1. Na2Mg5HfTa4Ru4 in P4mm: r²SCAN rigidity modulus 34 GPa, Young's modulus E 86 GPa
2. Cd(NH3)F2 in R3m, (02-21) surface: r²SCAN (remark: perhaps lowered by a distortion) surface energy γ 0.27 J/m²